Computed values

Mg2Sc3TiS8 (R-3m) was studied in HSE06 (remark: the magnetic order is undecided), where its net magnetic moment equals 0.07 μB per atom.

Ag2WO4 (Pnnm) was studied in HSE06, where its net magnetic moment equals 0.00 μB per atom.

Within r2SCAN, gahnite (ZnAl2O4) is found to have a net magnetic moment of 0.00 μB per atom.

La3Y2Si5 (P63/mmc) was studied in r2SCAN, where its net magnetic moment equals 0.00 μB per atom.

SrCaAlNbO6 (R3) was studied in r2SCAN, where its net magnetic moment equals 0.00 μB per atom.

Na10Ni7Al12O36 (C2/m) was studied in HSE06 (remark: the magnetic order is undecided), where its net magnetic moment equals 0.03 μB per atom.

Al3O5 (C2/m) was studied in r2SCAN, where its net magnetic moment equals 0.00 μB per atom.

Within r2SCAN, VRh2 (Immm) is found to have a net magnetic moment of 0.00 μB per atom.

Eu3Cu2Se4 (P-1) was studied in r2SCAN (remark: the magnetic order is undecided), where its net magnetic moment equals 2.26 μB per atom.

Cu3FeGa2Rh2O9 (P-6m2) was studied in r2SCAN+U (remark: the magnetic order is undecided), where its net magnetic moment equals 0.00 μB per atom.

Within r2SCAN+rVV10, Ni2Cr2Se5 (C2/m) is found to have a net magnetic moment of 0.00 μB per atom.

Within r2SCAN+rVV10, Nb2SiO7 (F222) is found to have a net magnetic moment of 0.00 μB per atom.

spinel Cu2GeO4 (I41/amd) was studied in r2SCAN, where its net magnetic moment equals 0.00 μB per atom.

Ba4BiSbTe (I212121) was studied in optB86b-vdW, where its net magnetic moment equals 0.00 μB per atom.

Ac2CuFeO6 (I4/m) was studied in r2SCAN+U, where its net magnetic moment equals 0.30 μB per atom.

Within r2SCAN+U, FeTcO3 (Cc) is found to have a net magnetic moment of 0.00 μB per atom.

Within r2SCAN, CaZr2S3 (P63/mmc) is found to have a net magnetic moment of 0.00 μB per atom.

Cr5B4 (P6/mmm) was studied in r2SCAN, where its net magnetic moment equals 0.22 μB per atom.

BiFeSiO5 (C2/c) was studied in HSE06, where its net magnetic moment equals 0.00 μB per atom.

LiSrCuO2 (Cm) was studied in r2SCAN, where its net magnetic moment equals 0.00 μB per atom.

Ag4CoS3 (Pca21) was studied in r2SCAN+rVV10, where its net magnetic moment equals 0.00 μB per atom.

MnPt2AsF3 (P4/nmm) was studied in r2SCAN+rVV10 (remark: the magnetic order is undecided), where its net magnetic moment equals 0.69 μB per atom.

V3Sb2 (P21/m) was studied in r2SCAN+rVV10, where its net magnetic moment equals 0.00 μB per atom.

B2O3 (Fdd2) was studied in r2SCAN+rVV10, where its net magnetic moment equals 0.00 μB per atom.

Within HSE06, Ag2W6O19 (Cmc21) is found to have a net magnetic moment of 0.00 μB per atom.

Cu2IrO4 (P2/m) was studied in r2SCAN+rVV10, where its net magnetic moment equals 0.00 μB per atom.

Zr3TaW2TcNiC4 (P4mm) was studied in PBEsol, where its net magnetic moment equals 0.00 μB per atom.

V2MoO8 (C2/m) was studied in r2SCAN, where its net magnetic moment equals 0.00 μB per atom.

AgSc2O2(PO4) (C2/c) was studied in r2SCAN+rVV10, where its net magnetic moment equals 0.00 μB per atom.

Mn2PdBi2 (F-43m) was studied in r2SCAN+rVV10, where its net magnetic moment equals 1.68 μB per atom.

Within r2SCAN, Fe2OsAl (F-43m) is found to have a net magnetic moment of 1.49 μB per atom.

Ta9Ir2Cu (P-3c1) was studied in r2SCAN, where its net magnetic moment equals 0.00 μB per atom.